Q: What does a search for hops corrected in HSE06 (with a learned potential, which alone relaxed some or all structures) give for VFeLiO4 (Imma, no. 74)?
A: The Li vacancy migration barrier along the lowest-energy path (HSE06) is 0.14 eV.